Calculated properties

Task: estimate the r2SCAN result for a neutral N vacancy (6-fold site) in Zr₃TiNb₃N₈ [R3̄m] (supercell size: 30 atoms).
Answer: mean outward displacement of first-shell atoms from the defect site 0.013 Å and maximum host-atom displacement 0.115 Å

Q: What does r2SCAN give for a neutral P vacancy in ScCu4P2 [P42/mnm] (28-atom cell, from the pure elements)?
A: The formation energy E_f is 2.34 eV.

Task: estimate the r2SCAN result for TiMo₁₁ [C2/m].
Answer: length of lattice vector a 4.456 Å, b-axis lattice constant 13.35 Å and cell parameter along the c axis 6.298 Å

Q: What does HSE06 give for a neutral Br vacancy (site 1 of 2) in Cs₂AsBr₅ [I4mm] (32 atoms per supercell, pure elements as reference) (remark: doubtful: it includes the strain energy of another functional's geometry)?
A: The formation energy E_f is 1.52 eV.

Q: What does PBEsol give for ScGe₂TaO₈ [I4̄m2]?
A: The isotropic shear modulus μ (Hill approximation) is 89.02 GPa, the Hill-averaged Young's modulus is 234.4 GPa, the second-order elastic constant C11 is 364.6 GPa, the second-order elastic constant C12 is 89.10 GPa, the second-order elastic constant C13 is 142.6 GPa and the second-order elastic constant C33 is 465.1 GPa.

Q: What does rVV10 give for ordered ReS₀.₅SeTe₀.₅ [P1̄]?
A: The computed energy gap is 0.75 eV.

Q: What does LDA give for a sheet of PdSnSe4 [P2/m] (1 layer)?
A: The electron affinity (EA) is 5.35 eV.

Task: estimate the r2SCAN result for Zr4Ta2NbVGe4 [C2/m].
Answer: atomic volume 18.2 Å^3/atom

Task: estimate the r2SCAN result for the (10-10) surface of SrAgIn [P-62m] (13.5 Å film).
Answer: N(E) within ~0.2 eV of EF 0.567 states/eV per atom

Task: estimate the PET-OMat-S (machine-learned potential) result for a neutral P vacancy (site 4 of 7) in ordered In₀.₈₇₅Ga₀.₁₂₅P₀.₈₇₅Sb₀.₁₂₅ [Cm] (32 atoms per supercell, pure elements as reference).
Answer: formation energy E_f 1.98 eV

Task: estimate the HSEsol result for the (110) surface of GaAlNAs [P222₁] (3.6 Å slab).
Answer: computed Eg^dir 3.305 eV

Task: estimate the PET-OMat-S (machine-learned potential) result for Sc₄PAsBiSb [Imma].
Answer: isotropic shear modulus μ (Hill approximation) 36.62 GPa, Hill-averaged Young's modulus 94.21 GPa, largest normal-mode wavenumber at the simulation cell's Brillouin-zone center 286.7 1/cm, energy of mixing ΔE_mix (reference states: Sc₄PAsBi₂ and Sc₄PAsSb₂, both in space group Imma) -11.76 meV/atom, ν_VRH 0.286 and aggregate compressional wave velocity VP 4.683 km/s